Crystal & Symmetry & Case & Theory & Remark & Result \\
\hline
amorphous InGaZnO4 & - & O atom (bonded to 2 In and 2 Ga; 3.84 Å from the defect) at interstitial H (charge -1; as a hydroxyl; nearest metals Zn at 2.6 Å, Zn at 2.7 Å, In at 2.7 Å, In at 2.9 Å and Zn at 3.4 Å) & LAK on r2SCAN geometries & such values missed their lab check; a learned potential made the glass; it may ionize in a larger cell; metals trap two of the electrons, and in HSE06 such forms are almost never as stable as charge +1 & C_Q(¹⁷O) 2.63 MHz \\
gas-phase proton-transfer reaction SiHCl3 + HN(CH3)2 → SiCl3N(CH3)2 + H2 & - & - & PBE0-D3(BJ)//ωB97X-D3(BJ) & the same calculation in ωB97M-V missed its lab check on activation energies & enthalpy of activation at 298 K (singlet pathway, from separated reactants) 107.3 kJ mol⁻¹ \\
a-Ta2O5 & - & reaction Ta-O + H2O → Ta-OH + H-O of one molecule with one Ta-O bond, pre-reaction complex at one 1.85 Å bond chosen for a low-energy transition state, attacked Ta bonded to 5 O, leaving O bonded to 2 Ta, Ta–O–Ta angle 134° & r2SCAN+rVV10 & a learned potential made the glass; other bonds change too & q_Bader(attacked Ta) 2.93 e; Bader charge of the leaving oxygen -1.17 e; Bader effective charge of the O atom originating from the molecule -1.34 e; q_Bader(transferred H) 0.67 e \\
the aqueous equilibrium [NbF5(OH)]⁻ ⇌ [NbOF5]²⁻ + H⁺ & - & - & ωB97M-V/SMD//B3LYP-D4 with 12 explicit outer waters & this method missed its lab check; the method's mean absolute error on like measurements is 1.6 log units & dissociation constant (pKa, 25 °C) 0.3; ΔG° of reaction at 25 °C 1.5 kJ mol⁻¹ \\
gas-phase dissociation MoCl5(NHtBu)⁻ (in loosely held pieces) → MoCl5⁻ + NHtBu & - & - & ωB97M-V//ωB97X-D3(BJ) & not checked against measurements; far from the other functionals & 0 K dissociation energy 2.16 eV \\
hydroxylated α-cristobalite SiO2(101) (single silanols, 4.9 OH/nm²) & - & C atom (in C7H11NZr; bonded to H, 2 C and Zr; one of 5 alike) of the adsorbed product of the step O-Zr(C5H5)(NMe2)2* + H → O-Zr(C5H5)(NMe2)* + HNMe2 (earlier: ZrCp(NMe2)3 binds at O-H and loses NMe2 as HNMe2), θ = 0.61 nm⁻² & HSE06 ΔSCF on r2SCAN+rVV10 geometries & not checked against measurements; the product may have lower forms & core-level C 1s binding-energy shift (relative to C bonded to H, 2 C and Zr in gaseous ZrCp(NMe2)3) -0.14 eV \\
Be and Sn co-doped wurtzite GaN (4.17% and 4.17% of cation sites, respectively) & - & 0 GPa, Ga44Be2Sn2N48 quasirandom supercell, single configuration, one polar domain & DFT-HSE06 & not checked against measurements & C11 361 GPa; C12 131 GPa; C13 96 GPa; C33 393 GPa; C44 99 GPa \\
MgCl2(10-14) & - & reaction Mg* + 2 Cl* + 2 PMe3(g) → Mg vacancy + MgCl2(PMe3)2(g) at a top Mg atom (originally bonded to 5 Cl), 1.56 nm² cell & r2SCAN+rVV10 & not checked against measurements & ΔE_overall per atom removed 1.21 eV \\
the reaction H2* + Cl* → HCl* + H* on Co/Si-terminated CoSi(100) & - & - & optB88-vdW//rev-vdW-DF2 & the same calculation in rev-vdW-DF2 missed its lab check; no saddle was found on the path; the top lies below the separated reactants or products & peak energy of the proposed reaction pathway with respect to the separately adsorbed reactants 1.12 eV \\
bare Cu(111) & - & reaction SiMe2(NMe2)2 → C6H17N2Si* + H* (by C-H scission; SiMe2(NMe2)2 = bis(dimethylamino)dimethylsilane), 0.88 nm² cell & optB88-vdW//r2SCAN+rVV10 & r2SCAN+rVV10 missed its lab check on barriers & barrier height measured from the adsorbed state 0.98 eV; apparent activation energy relative to the separated reactants 0.04 eV \\
gaseous ScCl3(AsH3) & - & name: (arsine)trichloroscandium & ωB97M-V//ωB97X-D3(BJ) & - & Cl 3p character of the vertically ionized orbital 100 %; rms radius of the orbital vacated by ionization without geometry relaxation 2.5 Å \\
orthorhombic K4P3 & Cmcm, no. 63 & r2SCAN-relaxed structure, a < b < c & LAK + Boltzmann transport with a constant relaxation time & the same calculation in r2SCAN missed its lab check on Hall coefficients for a constant mean free path; without dispersion, so weakly bound layers or chains may lie too far apart; a component's sign depends on the scattering that is assumed; so anisotropic that a polycrystal's value can lie far from the mean; numerically unsure, as it hardly conducts in one direction & ordinary Hall coefficient R_0 at 295 K in a weak field parallel to a (negative for electron-like carriers) 107 ×10⁻¹⁰ m³/C; ordinary low-field Hall coefficient R_H for B ∥ b at 295 K (negative for electrons) -23.9 ×10⁻¹⁰ m³/C; ordinary weak-field Hall coefficient at 295 K with the field along the c axis (negative for electron-like carriers) 4.91 ×10⁻¹⁰ m³/C; 295 K ordinary Hall coeff. (low field, avg. over directions, − for electrons, + for holes) 29.3 ×10⁻¹⁰ m³/C \\